Calculations on ordered Sc0.6Ga0.4N in I4/mmm ((100) in-plane biaxial strain of +3%) with PET-MAD-S 1.6 (machine-learned potential) yield an energy relative to the unstrained cell of 27.40 meV/atom and a mean in-plane stress, positive in tension of 13.17 GPa.
Calculations on CrGeTe3 in R-3 ((0001) in-plane biaxial strain of +2%) with SevenNet-l3i5+D3(BJ) (machine-learned potential) yield an energy relative to the unstrained cell of 4.784 meV/atom and a mean in-plane stress, positive in tension of 1.376 GPa.
With PET-OMAD-S (machine-learned potential), we obtain for ordered In0.75Ga0.25N in Pm ((001) in-plane biaxial strain of +2%) an energy relative to the unstrained cell of 8.282 meV/atom and a mean in-plane stress, positive in tension of 4.526 GPa.
With r2SCAN, we obtain for AgTaW3 in Cm (uniaxially strained by +2% along [001]) an energy relative to the unstrained cell of 6.563 meV/atom and a uniaxial stress, positive in tension of 6.158 GPa.
Calculations on GeSc2Se2Te2 in I-4m2 (+1.6% biaxial strain in the (001) plane, other dimensions held) with PET-OMat-S (machine-learned potential) yield an energy relative to the unstrained cell of 5.938 meV/atom and a mean in-plane stress, positive in tension of 2.108 GPa.
Calculations on ZrV4N5 in Immm (+2.4% uniaxial strain along [100], other dimensions held) with MACE-MPA-0 (machine-learned potential) yield an energy relative to the unstrained cell of 4.961 meV/atom and a uniaxial stress, positive in tension of 6.828 GPa.
Calculations on HgPb4Pd in I422 (uniaxially strained by -2% along [001]) with PET-OMat-S (machine-learned potential) yield an energy relative to the unstrained cell of 2.974 meV/atom and a uniaxial stress, positive in tension of -1.741 GPa.
Calculations on zinc-blende aluminum arsenide in F-43m (-3% biaxial (001) strain at constant perpendicular cell length) with LAK yield an energy relative to the unstrained cell of 23.99 meV/atom and a mean in-plane stress, positive in tension of -5.746 GPa.
With LDA, we obtain for rock-salt barium telluride in Fm-3m (uniaxially strained by +1.2% along [001]) an energy relative to the unstrained cell of 1.290 meV/atom and a uniaxial stress, positive in tension of 0.965 GPa.
With rigid-ion Morse (force field), we obtain for ordered Mg0.75Zn0.25O in C2/m ((001) in-plane biaxial strain of -3.6%) an energy relative to the unstrained cell of 29.35 meV/atom and a mean in-plane stress, positive in tension of -14.80 GPa.
Calculations on MoN2Zr in C2/m (+1.6% biaxial (001) strain at constant perpendicular cell length) with PBEsol (remark: doubtful) yield an energy relative to the unstrained cell of 9.034 meV/atom.
Calculations on O5WZr in Pm (+2% biaxial (001) strain at constant perpendicular cell length) with PET-MAD-S 1.6 (machine-learned potential) yield an energy relative to the unstrained cell of 11.35 meV/atom and a mean in-plane stress, positive in tension of 6.455 GPa.